At the DFT-HSE06 level, orthorhombic B7N3P3As (Imm2) (at 12 GPa) shows a longest distance from P to its first shell of neighbours of 1.875 Å and a change in volume of -4.722 %.

At the DFT-HSE06 level, orthorhombic In4AlP3Sb2 (Imm2) (at 8 GPa) shows a longest distance from P to its first shell of neighbours of 2.504 Å and a change in volume of -9.961 %.

According to DFT-r2SCAN, monoclinic MoPO5 (C2/c) (at 2 GPa) has a longest distance from P to its first shell of neighbours of 1.533 Å and a change in volume of -3.678 %.

At the DFT-HSE06 level, monoclinic Ga3Al5PAs7 (Pm) (+1.6% uniaxial strain along [001]) shows a longest distance from P to its first shell of neighbours of 2.416 Å and a mean transverse strain of -0.298 %.

At the DFT-r2SCAN level, Ga2AlP3 (Cm) (at 3 GPa) shows a longest distance from P to its first shell of neighbours of 2.351 Å and a change in volume of -3.105 %.

According to DFT-HSE06, orthorhombic Ga4Al3P2As5 (Imm2) (at 2 GPa) has a longest distance from P to its first shell of neighbours of 2.375 Å and a change in volume of -2.331 %.

According to DFT-PBEsol, β-Li3PO4 has a longest distance from P to its first shell of neighbours of 1.556 Å.

At the DFT-HSE06 level, MgBe3Ge4P8 (C2) (-1.5% biaxial strain in the (001) plane) shows a longest distance from P to its first shell of neighbours of 2.412 Å and a strain normal to the (001) plane of 0.831 %.

At the DFT-r2SCAN level, monoclinic Ga5AlP2Sb4 (C2) (-2.4% biaxial strain in the (001) plane) shows a longest distance from P to its first shell of neighbours of 2.388 Å and a strain normal to the (001) plane of 2.032 %.

According to r²SCAN+D3(BJ), orthorhombic B3N2P (Fmm2) (at 3 GPa) has a longest distance from P to its first shell of neighbours of 1.847 Å and a change in volume of -7.524 %.

At the DFT-PBEsol level, Ga3In3P2Sb4 (Cm) (-1.5% biaxial strain in the (001) plane) shows a longest distance from P to its first shell of neighbours of 2.606 Å and a strain normal to the (001) plane of 0.857 %.

According to DFT-r2SCAN, orthorhombic In3AlP2Sb2 (Amm2) (-1% uniaxial strain along [100]) has a longest distance from P to its first shell of neighbours of 2.608 Å and a mean transverse strain of 0.266 %.